DFT results

Q: What does DFT (r2SCAN) give for H_F in trigonal yttrium oxyfluoride (remark: may be far off, from a poor partition)?
A: The Bader charge on H for defect charge state q = +2 is 0.57 e, the Bader charge on H for defect charge state q = 0 is -0.71 e, the Bader charge on H for defect charge state q = -1 is -0.85 e and the Bader charge on H for defect charge state q = -2 is -0.75 e.

Task: estimate the binary-encounter-Bethe (BEB) theory on Hartree-Fock orbitals with an ωB97M-V threshold result for gaseous AuF (name: gold monofluoride) (remark: not checked against measurements; its ionization threshold is unsure; Hartree-Fock's electronic state may differ from DFT's).
Answer: total cross section for ionization by electron impact at 12 eV 0.0797 Å², total cross section for ionization by electron impact at 15 eV 0.614 Å², total cross section for ionization by electron impact at 20 eV 2.07 Å², total cross section for ionization by electron impact at 30 eV 4.18 Å², total cross section for ionization by electron impact at 50 eV 6.07 Å² and total cross section for ionization by electron impact at 70 eV 6.69 Å²

Q: What does DFT (LDA) give for a perovskite (SrHfO3)_8 cell with La occupying 2 of the Sr positions and 1 more left vacant (lowest in energy of the configurations tested, no applied stress, space group Pm, referred to pseudocubic axes a ≤ b ≤ c) (remark: not checked against measurements; includes local shifts around the defects)?
A: The mean Hf polar displacement ⟨u_a⟩ is 0.010 Å, the average polar displacement of Hf along b is 0.000 Å, the average polar displacement of Hf along c is 0.012 Å and the point-charge polarization with formal ionic charges is 3.7 μC/cm².

Q: What does vdW-DF2 give for NiCp2 adsorbed on bare Mo(110) (coverage 0.89 per nm², reacted: split into NiC10H9 (on Mo) and H (on Mo), 6 Ni-C and 1 C-H bonds opened) (remark: the same calculation in r2SCAN+rVV10 missed its lab check; other products may be lower)?
A: The reactive adsorption energy E_ads vs. gas-phase adsorbate (more negative = stronger binding) is -3.39 eV.

Q: What does PBEsol + dilute-defect thermodynamics give for cubic osmium monosilicide (OsSi) (Pm-3m, No. 221) (0.2 atomic percent excess silicon) (remark: the same calculation in r2SCAN missed its lab check on diffusion in compounds; a lower path may exist)?
A: The Q_eff for diffusion via divacancies at 300 °C, E_f + E_m is 5.04 eV and the E_a = E_f + E_m for diffusion by the Os interstitial mechanism at 300 °C, effective value is 10.51 eV.

Task: estimate the r2SCAN+rVV10 result for HfCl4 adsorbed on a full inhibitor layer of iodoethane (bound by EtI → C2H5* + I*; 1.7 per nm²), less one molecule per cell, on a-HfO2 slab with 6.7 surface OH per nm² (in-plane cell area 1.19 nm²) (remark: not checked against measurements; includes a rearrangement of the surface; one patch of a glass that a learned potential made).
Answer: adsorption energy for molecular (undissociated) adsorption, negative if favorable -2.50 eV

Q: What does LAK on r2SCAN geometries give for an O atom (bonded to 1 In and 2 Ga; to 1 In, 2 Ga and 1 Zn without the defect; 2.27 Å from the defect) at interstitial H (charge +1; as a hydroxyl; nearest metals Zn at 2.4 Å, In at 2.7 Å, Ga at 2.8 Å, In at 2.8 Å and Zn at 3.0 Å) in amorphous oxide with a metal composition of In:Ga:Zn = 5:1:3 (remark: such values missed their lab check; a learned potential made the glass)?
A: The electric quadrupole coupling constant C_Q of the O-17 nucleus is 4.59 MHz.

Q: What does PBE0-D3(BJ)//ωB97X-D3(BJ) give for the gas-phase formation of Ir(SiH3)(CO)3 and CH3CHCH2 from Ir(CH2CHCH2)(CO)3 and SiH4 by silylation (remark: not checked against measurements)?
A: The H(products) − H(reactants) at 298 K is -26.3 kJ/mol.

Task: estimate the rev-vdW-DF2 + harmonic transition-state theory result for inward diffusion of N at the Al/Sc-terminated Al3Sc(111) surface (the most weakly bound atom of an adsorbed layer of 4.6 N atoms/nm² (4 per cell), with the others left on the surface, from its most stable site on the surface to that up to 2.15 Å deep) (remark: not checked against measurements).
Answer: log₁₀(k/s⁻¹) at 200 °C 4.2, log₁₀(k/s⁻¹) at 300 °C 5.7 and log₁₀(k/s⁻¹) at 400 °C 6.8

Q: What does r2SCAN-D4//ωB97X-D3(BJ) give for dissociative electron ionisation of an isolated ZrOBr2 molecule giving neutral ZrBr2, O⁺ and 2 outgoing electrons (remark: not checked against measurements)?
A: The 0 K thermochemical limit for the reaction is 21.27 eV.

Task: estimate the rev-vdW-DF2 result for the surface reaction CNH2_ads → NH2_ads + C_ads over Rh(111) (remark: this method missed its lab check).
Answer: forward barrier E_a,fwd, referenced to the adsorbed reactant 1.79 eV

Q: What does CCSD(T)//ωB97X-D3(BJ) give for the gas-phase dissociative ionization e⁻ + GeMeCl3 → GeMeCl2⁺ + Cl + 2 e⁻ (remark: not checked against measurements)?
A: The 0 K thermochemical limit for the reaction is 11.71 eV.

Q: What does harmonic transition-state theory on RPBE//rev-vdW-DF2 give for the dissociation of adsorbed CH2CO into adsorbed CH2C and O on Cu(111)?
A: The common logarithm of the rate constant of the back reaction in s⁻¹ per site, at 300 °C and unit coverages is 6.5 and the log10 of the reaction probability per gas-surface collision at 300 °C is -20.5.

Q: What does DFT (LDA) give for the polar Pca2₁ phase of ZrO2 with 12.5 cat.% Sn (zero external stress, random alloy modelled by one Zr28Sn4O64 SQS) (remark: not checked against measurements)?
A: The B_VRH is 201 GPa and the shear modulus G (VRH) is 105 GPa.

Q: What does PBE0-D3(BJ)//ωB97X-D3(BJ) give for gaseous NiF(OH) (name: fluoro(hydroxo)nickel) (remark: not checked against measurements)?
A: The vertical IE is 10.98 eV, the adiabatic IE is 10.81 eV, the vertical electron affinity is 1.61 eV, the electron affinity (adiabatic) is 1.80 eV and the vertical detachment energy of the anion is 2.03 eV.

Task: estimate the r2SCAN+rVV10 result for Rh_4 on fully CH3-terminated Si(111) (one CH3 on each top Si atom) (without surface reaction) (remark: this method missed its lab check; rests on an intact structure that is metastable against reacting with the surface; the flat form may be barely stable, or a saddle; the flat form isn't level).
Answer: energy of the heaped or upright form less the flat-lying form -2.89 eV

Q: What does PBEsol + Landauer transport give for the (10-12)[1-210] symmetric tilt grain boundary in hcp Ti (remark: the same calculation in r2SCAN missed its lab check)?
A: The areal resistance is 0.891 fΩ m², the mean electron reflectivity is 37.4 % and the area-normalised Landauer conductance, G/A is 0.4197 ×10¹⁵ S/m².

Q: What does RPBE on r2SCAN+rVV10 geometries give for the bare Ru(0001) surface?
A: The vacuum work function is 4.87 eV.

Q: What does ωB97M-V//ωB97X-D3(BJ) give for the gas-phase dissociative electron attachment e⁻ + BH2(vinyl) → BH2 + C2H3⁻ (remark: not checked against measurements)?
A: The 0 K thermochemical limit for the reaction is 4.37 eV.

Q: What does HSE06 on r2SCAN geometries give for an O atom (bonded to 1 In, 1 Ga and 1 Zn; 2.91 Å from the defect) at an O vacancy holding two H (charge +2; as one H on metal and a hydroxyl; the missing O was bonded to 1 In and 3 Zn; nearest metals Zn at 1.9 Å, Zn at 2.0 Å, Zn at 2.4 Å, In at 2.6 Å and Ga at 3.1 Å) in amorphous oxide with a metal composition of In:Ga:Zn = 1:1:4 (remark: such values missed their lab check; a learned potential made the glass)?
A: The electric quadrupole coupling constant C_Q of the O-17 nucleus is 5.63 MHz.

Q: What does CCSD(T)//ωB97X-D3(BJ) give for the gas-phase formation of Ti(SiCl3)F3 and SiCl3F from TiF4 and Si2Cl6 by silylation (remark: not checked against measurements)?
A: The H(products) − H(reactants) at 298 K is 44.2 kJ/mol.

Task: estimate the HSE06+rVV10 on r2SCAN+rVV10 geometries result for single Pt atom on suspended monolayer h-BN with a six-atom nanopore (one ring missing) (remark: the same calculation in r2SCAN+rVV10 missed its lab check).
Answer: binding energy at the global-minimum site with respect to the free atom, positive if bound 6.95 eV and ΔE at the most stable site, relative to an adatom on the defect-free sheet -5.40 eV

Task: estimate the ωB97M-V/SMD//B3LYP-D4 result for the aqueous cleavage of the P-O bond of PO(OH)2-OSi(OH)3 (a cluster model of phosphosilicate glass) by H3PO4 (3 further explicit waters, etchant at 1 mol/L, direct path with no adduct) (remark: this method missed its lab check).
Answer: electronic part (gas phase) of the Gibbs activation barrier at 25 °C 263.8 kJ/mol, implicit solvation contribution to the free energy barrier at 25 °C -88.6 kJ/mol, ZPE correction to the activation free energy at 25 °C -14.6 kJ/mol, thermal enthalpy correction to ΔG‡ (excluding ZPE) at 25 °C 3.9 kJ/mol and −TΔS‡ at 25 °C -11.5 kJ/mol

Q: What does DFT (PBEsol) give for NbIr (Pmma) (r2SCAN structure, axes b < c < a)?
A: The ballistic-limit conductance per cross-sectional area, current crossing the (001) plane is 0.830 ×10¹⁵ S/m², the ballistic-limit conductance per cross-sectional area, current crossing the (100) plane is 0.704 ×10¹⁵ S/m², the ballistic-limit conductance per cross-sectional area, current crossing the (010) plane is 0.965 ×10¹⁵ S/m², the ballistic-limit conductance per cross-sectional area, current crossing the (110) plane is 0.973 ×10¹⁵ S/m², the ballistic-limit conductance per cross-sectional area, current crossing the (101) plane is 0.839 ×10¹⁵ S/m² and the ballistic-limit conductance per cross-sectional area, current crossing the (011) plane is 1.01 ×10¹⁵ S/m².

Q: What does transition-state theory on optB88-vdW//r2SCAN+rVV10 give for the reaction Hacac → C5H7O2* + H* (by C-H scission; Hacac = acetylacetone (enol)) on pristine Co(0001) (0.84 nm² supercell, gas pressure 10 Pa) (remark: r2SCAN+rVV10 missed its lab check on sticking probabilities; assumes that the H is carried off)?
A: The log10 of the net turnover frequency in s⁻¹ at 150 °C, neglecting competing reactions is 4.4, the log10 of the net turnover frequency in s⁻¹ at 250 °C, neglecting competing reactions is 4.0, the log10 of the net turnover frequency in s⁻¹ at 350 °C, neglecting competing reactions is 3.2 and the log10 of the net turnover frequency in s⁻¹ at 450 °C, neglecting competing reactions is 2.5.

Task: estimate the r2SCAN ΔSCF on r2SCAN+rVV10 geometries result for a Ti atom (bonded to 4 F, and to Co of the surface) of intact adsorbed TiF4 on Si-terminated bare CoSi2(111) surface (outermost trilayer Si-Co-Si) (adsorbed at a surface density of 0.91 × 10¹⁴ per cm²) (remark: its lab check passed, but had no case like this; its calibration, in a metal, may not carry over; less sure for a transition metal in a compound).
Answer: Ti 2p3/2 core-level binding energy relative to E_F (calibrated against one experimental peak) 455.98 eV

Task: estimate the DFT (r2SCAN) result for wurtzite BeO with 33.3% Zn on the cation sublattice (zero external stress, random alloy modelled by one Be32Zn16O48 SQS) (remark: not checked against measurements).
Answer: static dielectric constant perpendicular to c at fixed strain 8.15, static dielectric constant along c at fixed strain 9.02, high-frequency dielectric constant perpendicular to the c axis 3.33 and optical dielectric constant along the c-axis 3.40

Q: What does a collision-limit estimate on PBE0-D3(BJ) give for the gas-phase reaction [ZnMe(NEt2)]2 → 2 ZnMe(NEt2) (remark: not checked against measurements)?
A: The upper-limit estimate of log10(k_∞ / s⁻¹) at T = 200 °C is 7.0, the upper-limit estimate of log10(k_∞ / s⁻¹) at T = 300 °C is 9.2 and the upper-limit estimate of log10(k_∞ / s⁻¹) at T = 400 °C is 10.7.

Task: estimate the hybrid DFT (HSE06) result for an O vacancy binding two H atoms in amorphous Ga-Zn-O (Ga:Zn = 1:2) (remark: a learned potential made the glass; not checked against measurements; the RPA puts such levels lower in energy).
Answer: standard deviation of the (+2/0) charge transition level over sites 0.31 eV and site-to-site variation (standard deviation) of the +2/0 level, after any energetically favorable hop at each charge 0.28 eV

Q: What does ωB97M-V//ωB97X-D3(BJ) give for the gas-phase dissociative electron attachment e⁻ + Sn(tBu)(NMe2) → Sn(tBu)⁻ + NMe2 (remark: not checked against measurements)?
A: The 0 K thermochemical limit for the reaction is 1.62 eV.

Task: estimate the hybrid DFT (HSE06) result for Si dangling bond back-bonded to two N and one O near the Si2N2O/Si(001) interface (3.5 Å into the amorphous Si2N2O from interface 1, total charge 0, reaction: Si• + HCl → Si-Cl + H) (remark: one path at one site in one model; an end point may not be fully relaxed; more than one step, with one saddle converged; the products have a lower arrangement; not checked against measurements).
Answer: reverse reaction barrier 0.17 eV

Task: estimate the LAK on r2SCAN geometries result for an O atom (neighbours Ga at 1.83 Å (which has 4 O), Ga at 1.90 Å (4 O), In at 2.16 Å (5 O); 2.46 Å from the defect) at an O vacancy (charge +1; the missing O was bonded to 1 In and 2 Ga; nearest metals Ga at 2.1 Å, In at 2.1 Å, Ga at 2.6 Å, Ga at 2.9 Å and Ga at 3.4 Å) in amorphous In-Ga-O with In:Ga = 1:5 (remark: not checked against measurements; a learned potential made the glass; it may ionize in a larger cell; this form is never the stable one in HSE06).
Answer: one-third of the trace of the ¹⁷O hyperfine tensor -147 MHz, principal ¹⁷O hyperfine coupling constant of smallest magnitude -138 MHz, principal value of A(¹⁷O) with the second-largest magnitude -139 MHz and principal ¹⁷O HFCC (largest in magnitude) -163 MHz